Computed values

| compound | symmetry | theory | remark | formation energy [eV per atom] |
|---|---|---|---|---|
| CdNiCoMn | #216 | hybrid DFT (HSE06) | - | -0.1 |
| InTl3H4S4 | #1 | SOGGA | doubtful: it includes the strain energy of another functional's geometry | -0.1 |